Computed values

Si3H8* → SiH3SiH2SiH2* + H* on Ni/Si-terminated NiSi(111) with 0.6 iPr-dad per nm², 1.54 nm² cell, iPr-dad: 1,4-diisopropyl-1,4-diazabutadiene by r²SCAN+rVV10//rev-vdW-DF2 (remark: the same calculation in rev-vdW-DF2 missed its lab check on clean surfaces' barriers; getting through the layer probably has a higher barrier; no saddle, as the path falls straight to the products; the top lies below the separated reactants or products) => energy of the proposed path's top above the separately adsorbed products 1.30 eV, energy of the proposed path's top relative to the gas-phase reactant -0.91 eV
the reaction O3* → O2* + O* on Ir(211) precovered with 1.8 CH2CHCH2 per nm², 1.09 nm² cell by optB88-vdW//rev-vdW-DF2 (remark: the same calculation in rev-vdW-DF2 missed its lab check on clean surfaces' barriers; no saddle, as the path falls straight to the products; the top lies below the separated reactants or products) => energy of the proposed path's top above the separately adsorbed products 2.86 eV, energy of the proposed path's top relative to the gas-phase reactant -3.70 eV
elementary step CoH(PF3)4* → Co(PF3)4* + H* on CoSi(100) (Co/Si termination, Si precoverage 12.8 nm⁻²), 1.56 nm² of surface per periodic cell by RPBE//rev-vdW-DF2 (remark: no saddle was found on the path) => energy of the proposed path's top above the separately adsorbed products 1.34 eV, energy of the proposed path's top relative to the gas-phase reactant 0.86 eV